Simulation summary

According to r2SCAN+rVV10, an F atom (bonded to Ta, and to Hf of the surface; F-Ta 2.05 Å, F-surface Hf 2.13 Å) of intact adsorbed TaF5 on hydroxylated monoclinic HfO2(-111), with 2.3 terminal OH and 2.3 bridging OH per nm² (coverage 0.76 per nm²) (remark: partly dissociated, with a bond stretched by over 18%; a bond of the surface opens) has a height h above the top non-H atom of the adsorbate-free slab of 0.4 angstrom.

According to r2SCAN+rVV10, an F atom (in F3S, which has no bond to the surface; bonded to S; F-S 1.68 Å) of reacted SF6 (split into F3S (with no bond to the surface) and 3 × F (on Al)) on bare (111)-oriented aluminum surface (at a coverage of 0.91/nm²) (remark: other products may be lower) has a height h above the top non-H atom of the adsorbate-free slab of 4.6 angstrom.

At the r2SCAN+rVV10 level, a C atom (bonded to N and 2 C; C-N 1.35 Å, C-C 1.40 to 1.41 Å) of intact adsorbed benzotriazole on hydroxylated monoclinic ZrO2(-111), with 4.5 bridging OH per nm² (coverage 0.75 per nm²) (remark: at best metastable, as a reacted form is lower; a bond of the surface opens) shows a height h above the top non-H atom of the adsorbate-free slab of 3.1 angstrom.

According to r2SCAN+rVV10, an F atom (bonded to Si of the surface; F-surface Si 1.57 Å) of reacted MoF6 (split into F3Mo (on N) and 3 × F (on Si)) on bare β-Si$_{3}$N$_{4}$ (0001) surface (at a coverage of 0.67/nm²) (remark: the surface is metastable, as it has a lower form; other products may be lower) has a height h above the top non-H atom of the adsorbate-free slab of 1.1 angstrom.